- Ag3In8Ga (space group C2), (001) surface: r²SCAN surface formation energy 0.63 J m⁻²